DFT results

| Compound | Symmetry | System | Theory | Remark | Surface energy [J/m^2] |
|---|---|---|---|---|---|
| Fe<sub>4</sub>RhGa<sub>2</sub> | R-3m | (10-14) facet | DFT (r2SCAN) | - | 1.92 |
| LN-type ZnSnO<sub>3</sub> | - | (0001) facet | DFT (r2SCAN) | may be polar | 1.56 |
| ordered Mg<sub>0.25</sub>Hg<sub>0.25</sub>Zn<sub>0.5</sub>Se | I-4 | (103) facet | r2SCAN+rVV10 | - | 0.64 |
| LaMg<sub>2</sub>Si<sub>2</sub> | P4/mmm | (110) facet | DFT (r2SCAN) | - | 1.08 |
| V6Si5 | Ibam | (141) surface | DFT (r2SCAN) | - | 2.35 |
| RbAlO<sub>2</sub> | I-42d | (101) facet | DFT (r2SCAN) | - | 1.12 |
| NaCu7P8N16 | I-4 | (102) surface | DFT (r2SCAN) | may be polar | 1.58 |
| Cd2Ge2As3P | C2 | (20-1) surface | DFT (r2SCAN) | - | 0.69 |
| Li2AgSn2 | I41/amd | (101) surface | r2SCAN+rVV10 | - | 0.82 |
| Y<sub>3</sub>TaO<sub>7</sub> | C222<sub>1</sub> | (011) facet | DFT (r2SCAN) | - | 0.94 |
| CeIr<sub>3</sub> | R-3m | (01-12) facet | DFT (r2SCAN) | - | 2.05 |
| Hf2Al3C4 | P63/mmc | (0001) surface | DFT (r2SCAN) | - | 1.69 |
| Mg4ZnSe5 | Cmc21 | (310) surface | DFT (r2SCAN) | - | 0.48 |
| Ti<sub>3</sub>GeN<sub>2</sub> | P6<sub>3</sub>/mmc | (10-11) facet | DFT (r2SCAN) | - | 1.74 |
| Sc2Al3 | Fdd2 | (100) surface | r2SCAN+rVV10 | - | 1.56 |
| ordered Sn<sub>0.9375</sub>Si<sub>0.0625</sub>O<sub>2</sub> | Fmmm | (010) facet | DFT (r2SCAN) | - | 1.35 |
| Gd<sub>4</sub>O<sub>4</sub>(BO<sub>3</sub>)Cl | P2<sub>1</sub>/c | (10-2) facet | DFT (r2SCAN) | - | 0.73 |
| ZnAl<sub>2</sub>S<sub>4</sub> | I-4 | (101) facet | DFT (r2SCAN) | may be polar | 0.65 |
| merwinite (Ca<sub>3</sub>MgSi<sub>2</sub>O<sub>8</sub>) | - | (001) facet | DFT (r2SCAN) | - | 1.21 |
| TiTa<sub>3</sub>Nb<sub>2</sub> | Cmmm | (151) facet | DFT (PBEsol) | - | 2.55 |
| YScO<sub>2</sub> | R-3m | (01-12) facet | r2SCAN+rVV10 | - | 1.05 |
| Ag2HgGeTe3S | Cm | (001) surface | DFT (r2SCAN) | may be polar | 0.54 |
| PbZrO4 | I41/a | (001) surface | DFT (r2SCAN) | - | 1.00 |
| AgHg<sub>2</sub>InTe<sub>4</sub> | I-4 | (110) facet | r2SCAN+rVV10 | - | 0.36 |